Calculated properties

compound  space group  case  method  remark  result
SrIrZn2  R3m  -4.5% biaxial strain in the (0001) plane  SCAN  -  DOS within ~0.2 eV of E_F 0.432 states/eV per atom; avg. Fermi velocity v_F 3.990 10⁵ m/s
Gd3GaO  Pm-3m, No. 221  under uniaxial strain of -3.6% in the [001] direction, other dimensions fixed  DFT (PBEsol)  not the ground state  DOS within ~0.2 eV of E_F 0.906 states/eV per atom; spin polarisation of the electronic states near the Fermi level -47.08 %; maximum spin magnetic moment on a single atom 6.894 μB; strain energy 16.25 meV per atom; uniaxial stress (+ tensile, − compressive) -7.466 GPa
TaNi5  P-62m  -3% uniaxial strain along [0001]  optB86b-vdW  doubtful: the average over energy may be far from the value at the Fermi level itself, and can even change the other way  DOS within ~0.2 eV of E_F 0.737 states/eV per atom
Rh2Pd3  I4/mmm, No. 139  -  HSE06 hybrid DFT  doubtful: the cells may be in different spin or electronic states, so their differences needn't come from the stated change  DOS within ~0.2 eV of E_F 1.118 states/eV per atom
La2NBi  P4/nmm, No. 129  -  r2SCAN+SOC  -  DOS within ~0.2 eV of E_F 0.099 states/eV per atom
CdRhNiIn  F-43m, No. 216  -  HSE06 hybrid DFT  -  DOS within ~0.2 eV of E_F 0.460 states/eV per atom; avg. Fermi velocity v_F 5.761 10⁵ m/s; C11 124.8 GPa; C12 154.2 GPa; C44 78.95 GPa
Ti2ZnGa3  R-3m, No. 166  cell parameters taken from Zr2ZnGa3  vdW-DF2  -  DOS within ~0.2 eV of E_F 0.771 states/eV per atom
NaPt3B  P6/mmm, No. 191  -  DFT (PBEsol)  -  DOS within ~0.2 eV of E_F 0.296 states/eV per atom
Y3PdAg2  P4/mmm, No. 123  -  DFT-LDA  -  DOS within ~0.2 eV of E_F 0.726 states/eV per atom
Zn2CuAl  Cmmm, No. 65  -  HSE06 hybrid DFT  -  DOS within ~0.2 eV of E_F 0.209 states/eV per atom; avg. Fermi velocity v_F 11.84 10⁵ m/s
LiScCuAl  F-43m  -  r2SCAN meta-GGA  -  DOS within ~0.2 eV of E_F 0.107 states/eV per atom
Ba2ScTiO6  Fm-3m, No. 225  cell parameters taken from Ba2ScSnO6  HISS  -  DOS within ~0.2 eV of E_F 0.525 states/eV per atom